First-principles data

Compound, System, Functional, Remark, Result
1L CuInP2Se6 (CuInP2S6 prototype), "at -4% biaxial strain, relaxed from a polar start, dipole pointing down", HSE06 on r2SCAN+rVV10 geometries, not checked against measurements; it has no polar well, calculated electronic band gap 1.9 eV
perovskite SrZrO3 with 1 Bi and 1 K for Sr per 8 formula units, "most favorable arrangement found, P1 symmetry, no external stress", HSE06 on r2SCAN+rVV10 geometries, not checked against measurements; functionals give different space groups, calculated electronic band gap 5.0 eV
layered hexagonal (held flat) AlN with Zn on 16.7% of the cation sites and Si on 16.7% of the cation sites, "clamped to the wurtzite phase's (0001) plane at -1% biaxial strain, one quasi-random Al32Zn8Si8N48 cell", HSE06 on r2SCAN+rVV10 geometries, this method missed its lab check, calculated electronic band gap (counting any defect levels) 3.8 eV
"cerium-doped ZrO2 in the polar Pca2_1 phase, Ce on 12.5% of cation sites", "lattice-matched to the polar phase's (111) plane under 0% biaxial strain, own minimum-energy orientation, cation disorder from a single Zr28Ce4O64 SQS", HSE06 on r2SCAN+rVV10 geometries, not checked against measurements, calculated electronic band gap (counting any defect levels) 3.9 eV
"Mg and W co-doped wurtzite GaN (25% and 8.33% of cation sites, respectively)", "fully relaxed, single Ga32Mg12W4N48 SQS", HSE06 on r2SCAN+rVV10 geometries, this method missed its lab check, calculated electronic band gap (counting any defect levels) 1.6 eV
"Li and Ti co-doped wurtzite AlN (8.33% and 16.7% of cation sites, respectively)", "unstressed, one Al36Ti8Li4N48 SQS, +P to −P along the lowest unconstrained path located, 48 f.u. switched", HSE06 on r2SCAN+rVV10 geometries, -, calculated electronic band gap (at the transition state) 2.2 eV
layered hexagonal (held flat) AlN with Mg on 16.7% of the cation sites and Si on 16.7% of the cation sites, "clamped to the wurtzite phase's (0001) plane at 0% biaxial strain, one quasi-random Al32Mg8Si8N48 cell", HSE06 on r2SCAN+rVV10 geometries, this method missed its lab check, calculated electronic band gap (counting any defect levels) 4.3 eV
polar orthorhombic (Pca21) HfO2 with Be on 3.12% of the cation sites and compensating vacancies on 1.56% of the O sites, "(001) film at +2% biaxial strain, one quasi-random Hf31BeO63 cell, lowest unconstrained path found for polarization reversal in 32 formula units", HSE06 on r2SCAN+rVV10 geometries, -, calculated electronic band gap (at the transition state) 5.6 eV
polar orthorhombic (Pca21) ZrO2 with Nd on 6.25% of the cation sites and compensating vacancies on 1.56% of the O sites, "uniform switching with polar-spacer interchange, (111) film, ε_biax = -2%, one quasirandom Zr30Nd2O63 cell", HSE06 on r2SCAN+rVV10 geometries, 4f levels left out, calculated electronic band gap (at the transition state) 5.0 eV
2 Nb_Mg + 6 Li_Mg in 16-formula-unit rock-salt MgO, "lowest arrangement found, stress-free, space group Fmmm", DD-PBE0 on r2SCAN+rVV10 geometries, not checked against measurements, calculated electronic band gap 5.7 eV
polar orthorhombic ZrO2 (space group Pca2_1) with 6.25% of the cations replaced by La and 6.25% by Ta, "lattice-matched to the polar phase's (001) plane under -2% biaxial strain, own minimum-energy orientation, cation disorder from a single Zr28La2Ta2O64 SQS", HSE06 on r2SCAN+rVV10 geometries, not checked against measurements, calculated electronic band gap (counting any defect levels) 5.2 eV
"(Ca,W)-codoped HfO2 in the non-polar Pbcn phase, with Ca on 6.25% and W on 6.25% of cation sites", "fully relaxed, single Hf28Ca2W2O64 SQS", HSE06 on r2SCAN+rVV10 geometries, not checked against measurements, calculated electronic band gap (counting any defect levels) 4.3 eV